Simulation summary

compound & space group & system & theory & Pt-Al bond length (most elongated bond of this type) under a tensile strain of 15% [Å] \\
\hline
cubic platinum dialuminide & Fm-3m, no. 225 & C1 structure, uniaxially strained normal to (110) with the lateral cell frozen & DFT-r2SCAN & 2.783 \\